Compound & Case & Method & Remark & Result \\
\hline
clean monoclinic HfO$_{2}$($\bar{1}$11) surface & Br atom (bonded to H, and to Hf of the surface) of intact adsorbed HBr, at a coverage of 0.76/nm² & HSE06 ΔSCF on r²SCAN+rVV10 geometries & not checked against measurements; at best metastable, as a reacted form is lower & Br 3d5/2 BE shift (reference: Br attached to H in HBr vapor) -0.44 eV \\
clean Rh(111) & Br atom (bonded to 3 Rh of the surface; one of 3 alike) of reacted SiBr4 (split into BrSi (on Rh) and 3 × Br (on Rh)), at a coverage of 1.01/nm² & PBEsol ΔSCF on r²SCAN+rVV10 geometries & not checked against measurements; other products may be lower & Br 3d5/2 XPS chemical shift referenced to Br bonded to Si in the free SiBr$_{4}$ molecule after addition of the adsorbate-free surface's work function -2.10 eV \\
Ru(0001)-(2×2) with 0.25 ML of O in hcp sites & Br atom (bonded to 3 Ru of the surface) of adsorbed atomic Br, at a coverage of 0.99/nm² & PBEsol ΔSCF on r²SCAN+rVV10 geometries & not checked against measurements & Br 3d5/2 XPS chemical shift referenced to Br bonded to H in the free HBr molecule after addition of the adsorbate-free surface's work function -2.84 eV \\
clean Cu(111) & Br atom (bonded to Ti, and to Cu of the surface; one of 2 alike) of intact adsorbed TiBr4, at a coverage of 1.14/nm² & PBEsol ΔSCF on r²SCAN+rVV10 geometries & not checked against measurements & Br 3d5/2 XPS chemical shift referenced to Br bonded to Ti in the free TiBr$_{4}$ molecule after addition of the adsorbate-free surface's work function -2.22 eV \\